Simulation summary

r2SCAN run on FeAl intermetallic (space group Pm3̄m), (112)[1̄1̄1] shear loading, all other σij = 0 (remark: a lower, probably false magnetic state was set aside; run without spin, though a magnetic state lies lower at the highest stress; past the first instability in r2SCAN) finished: E_strain at shear strain γ = 26.2% = 177.0 meV/atom, E_strain at shear strain γ = 27.1% = 186.5 meV/atom, E_strain at shear strain γ = 28% = 195.8 meV/atom
r2SCAN run on ZnO (zinc oxide) (space group P6₃mc), wurtzite, equibiaxial tensile strain in the (0001) plane, out-of-plane stress relaxed finished: stored elastic energy when biaxially strained by 6.5% = 59.7 meV/atom, stored elastic energy when biaxially strained by 7% = 61.7 meV/atom, stored elastic energy when biaxially strained by 8% = 66.4 meV/atom
r2SCAN run on ZrSi₂ (zirconium silicide) (space group Cmcm), C49 structure with c < a < b, stretched along [010], all other stresses fully relaxed finished: E_strain at tensile strain ε = 1% = 0.8 meV/atom, E_strain at tensile strain ε = 2.5% = 4.9 meV/atom, E_strain at tensile strain ε = 5% = 19.3 meV/atom, E_strain at tensile strain ε = 7.5% = 41.7 meV/atom, E_strain at tensile strain ε = 10% = 71.2 meV/atom, E_strain at tensile strain ε = 12.5% = 106.9 meV/atom
r2SCAN run on TiO₂ (titanium oxide) (space group P4₂/mnm), rutile structure, uniaxial tensile stress along [001] (remark: past the first instability in r2SCAN) finished: E_strain at tensile strain ε = 30% = 601.6 meV/atom, E_strain at tensile strain ε = 32.5% = 673.7 meV/atom, E_strain at tensile strain ε = 35% = 746.0 meV/atom, E_strain at tensile strain ε = 37.5% = 818.1 meV/atom, E_strain at tensile strain ε = 40% = 889.6 meV/atom, E_strain at tensile strain ε = 42.5% = 960.3 meV/atom
r2SCAN run on Ru (space group Fm-3m), in tension along [211], other stresses relaxed (remark: past the first instability in r2SCAN) finished: E_strain at tensile strain ε = 7.5% = 101.3 meV/atom, E_strain at tensile strain ε = 10% = 170.4 meV/atom, E_strain at tensile strain ε = 12.5% = 250.8 meV/atom, E_strain at tensile strain ε = 15% = 338.9 meV/atom, E_strain at tensile strain ε = 17.5% = 431.2 meV/atom, E_strain at tensile strain ε = 19% = 485.8 meV/atom
PBEsol run on Co (space group P6₃/mmc), under uniaxial tension along [0001], all other stress components relaxed finished: E_strain at tensile strain ε = 1% = 1.4 meV/atom, E_strain at tensile strain ε = 2.5% = 7.9 meV/atom, E_strain at tensile strain ε = 5% = 29.7 meV/atom, E_strain at tensile strain ε = 7.5% = 62.8 meV/atom, E_strain at tensile strain ε = 10% = 104.9 meV/atom